First-principles data

Within PBEsol with the dimer method, the Tl primary knock-on atom in GaSb strained by −1.2% is found to have a barrier height for the return path of 0.748 eV. the Tl primary knock-on atom in InSb strained by −0.9% was studied in PBEsol with the dimer method, where its barrier height for the return path equals 0.785 eV. Within VASP (LDA), the Al primary knock-on atom in AlAs strained by −0.3% is found to have a barrier height for the return path of 0.556 eV and a pair relaxation volume ΔV_rel of -6.61 Å3. Within VASP (LDA), the Zn primary knock-on atom in GaSb strained by −2.5% is found to have a barrier height for the return path of 0.0998 eV and a pair relaxation volume ΔV_rel of -14.5 Å3. Within VASP (LDA), the Ge primary knock-on atom in GaSb strained by +2% is found to have a barrier height for the return path of 0.461 eV and a pair relaxation volume ΔV_rel of -4.72 Å3. the Ga primary knock-on atom in GaSb strained by +2% was studied in VASP (LDA), where its barrier height for the return path equals 0.415 eV and its pair relaxation volume ΔV_rel equals -3.11 Å3.